Computed values

Na$_{7}$AsS$_{2}$ (space group I4/mmm, no. 139); HSE06+D3; computed minimum direct energy gap 1.57 eV; computed fundamental gap including spin–orbit effects 1.31 eV; mass density 2.38 g/cm3; formation energy with respect to competing phases 15 meV per atom
lanthanum oxyiodide (space group P4/nmm, no. 129); r2SCAN; mass density 5.65 g/cm3; formation energy with respect to competing phases -179 meV per atom; crystal binding energy relative to isolated atoms 5.75 eV atom⁻¹
nickel orthovanadate (110) surface (space group P4$_{3}$32, no. 212); r2SCAN; surface energy per unit area 1.21 J/m²
ordered Hf$_{1.5}$Zr$_{0.5}$O$_{3}$ (011) surface (space group Cmm2, no. 35); r2SCAN; surface energy per unit area 1.90 J/m²
L12 Pd$_{3}$Cu; r2SCAN; net magnetization 0.00 μB per atom
MgSn$_{2}$O$_{3}$ (space group Pnma, no. 62); r2SCAN; computed minimum direct energy gap 1.68 eV
LiZn$_{2}$InSe$_{4}$ (space group Pmn2$_{1}$, no. 31), sodium dopant on a zinc site (NaZn); r2SCAN, against HSE06's band edges; energy of the defect's acceptor level (E$_{VBM}$ = 0) 0.42 eV; depth of the deepest CTL from the closest band edge 0.42 eV
HgAl$_{2}$Te$_{4}$ (space group I$\bar{4}$, no. 82); r2SCAN+rVV10; net magnetization 0.00 μB per atom